Calculations on a free-standing 2D crystal of Nb1 Te4 W1 (+2% equibiaxial in-plane strain) with GGA-PBE yield an average DOS within approximately ±0.2 eV of the Fermi level of 0.650 states/eV per atom.